| Formula | Symmetry | Case | Method | Remark | ⁹¹Zr anisotropic hyperfine coupling constant b (A∥ = a + 2b) [MHz] |
|---|---|---|---|---|---|
| m-ZrO$_{2}$ | - | Cl$_{O}$, charge 0, spin 1/2, on the O site with 3 Zr at a mean 2.09 Å, about C1 symmetry, nucleus: Zr with 7 O at 2.03 to 2.32 Å, 4.02 Å from the atom with the most spin | DD-PBE0 on HSE06 geometries | hardly checked against measurements for such a metal; the orbital term is left out, and may be large; the isotropic part lacks core polarization | 0.84 |
| ordered Hf$_{0.5}$Zr$_{0.5}$O$_{2}$ | Pc | Al$_{Zr}$, polar orthorhombic phase, Hf and Zr in alternate (001) planes, charge +1, spin 1, about C1 symmetry, nucleus: Zr with 7 O at 2.00 to 2.51 Å, 2.51 Å from the atom with the most spin | DD-PBE0 on HSE06 geometries | a lower, rearranged state exists; the isotropic part lacks core polarization | -0.14 |